Calculated properties

When the addition RuOF4(g) + HCl(g) → Ru(OH)ClF4(g) is calculated with transition-state theory with Eckart tunneling on ωB97M-V//ωB97X-D3(BJ) (remark: not checked against measurements; spin-contaminated; needs a change of spin, so may be far slower; may be far slower at low pressure), the log10(k∞/cm³ molecule⁻¹ s⁻¹) at 100 °C on the triplet surface is -29.8, the log10(k∞/cm³ molecule⁻¹ s⁻¹) at 200 °C on the triplet surface is -26.1, the log10(k∞/cm³ molecule⁻¹ s⁻¹) at 300 °C on the triplet surface is -23.6 and the log10(k∞/cm³ molecule⁻¹ s⁻¹) at 400 °C on the triplet surface is -21.8.
When the gas-phase oxidative-addition pathway from Ru(CO)4 + SiH2Cl2 to Ru(SiH2Cl)Cl(CO)4 is calculated with transition-state theory with Eckart tunneling on PBE0-D3(BJ)//ωB97X-D3(BJ) (remark: the same calculation in ωB97M-V missed its lab check on rates; overstated, as the saddle lies below the reactants; may be far slower at low pressure), the base-10 logarithm of the limiting high-pressure rate constant k∞ in cm³ molecule⁻¹ s⁻¹ at 100 °C is -15.4, the base-10 logarithm of the limiting high-pressure rate constant k∞ in cm³ molecule⁻¹ s⁻¹ at 200 °C is -15.4, the base-10 logarithm of the limiting high-pressure rate constant k∞ in cm³ molecule⁻¹ s⁻¹ at 300 °C is -15.3 and the base-10 logarithm of the limiting high-pressure rate constant k∞ in cm³ molecule⁻¹ s⁻¹ at 400 °C is -15.3.
We ran transition-state theory with Eckart tunneling on PBE0-D3(BJ)//ωB97X-D3(BJ) on the gas-phase oxidative addition MoCp2 + SiH2Cl2 → MoH(SiHCl2)Cp2 (remark: the same calculation in ωB97M-V missed its lab check on rates; needs a change of spin, so may be far slower; may be far slower at low pressure) and found that its log10(k∞/cm³ molecule⁻¹ s⁻¹) at 100 °C on the triplet surface is -14.8, its log10(k∞/cm³ molecule⁻¹ s⁻¹) at 200 °C on the triplet surface is -14.9, its log10(k∞/cm³ molecule⁻¹ s⁻¹) at 300 °C on the triplet surface is -14.9 and its log10(k∞/cm³ molecule⁻¹ s⁻¹) at 400 °C on the triplet surface is -14.9.
We ran transition-state theory with Eckart tunneling on PBE0-D3(BJ)//ωB97X-D3(BJ) on Ni(CH2CHCH2)2 + SiH2Cl2 → Ni(CH2CHCH2)Cl + SiH2ClCH2CHCH2 (gas-phase ligand exchange) (remark: not checked against measurements) and found that its base-10 logarithm of the limiting high-pressure rate constant k∞ in cm³ molecule⁻¹ s⁻¹ at 100 °C is -25.2, its base-10 logarithm of the limiting high-pressure rate constant k∞ in cm³ molecule⁻¹ s⁻¹ at 200 °C is -23.1, its base-10 logarithm of the limiting high-pressure rate constant k∞ in cm³ molecule⁻¹ s⁻¹ at 300 °C is -21.7 and its base-10 logarithm of the limiting high-pressure rate constant k∞ in cm³ molecule⁻¹ s⁻¹ at 400 °C is -20.7.